Simulation summary

Ba3Hf2TiO9 [P-3m1] / r2SCAN / mean atomic volume 13.9 Å^3/atom
BaSrSi [Pnma] / r2SCAN / mean atomic volume 36.3 Å^3/atom
La3CuZn2 [P4/mmm] / r2SCAN / mean atomic volume 25.7 Å^3/atom
β1-Cu3Al [Fm-3m] / r2SCAN / mean atomic volume 12.1 Å^3/atom